triclinic ScPOTeSe$_2$ [P1, No. 1] was studied in HSE, where its softest optical mode frequency at q = 0 (negative if unstable) equals 58.05 cm^-1.
Within SevenNet-0 (machine-learned potential), cubic PdCoV$_6$ [Pm$\bar{3}$, No. 200] is found to have a softest optical mode frequency at q = 0 (negative if unstable) of 76.71 cm^-1.